First-principles data

compound  space group  method  HSE06 electronic dielectric constant
Ba$_{3}$MgGeN$_{4}$  Pnna, no. 52  HSE06, on the structure from r2SCAN  5.65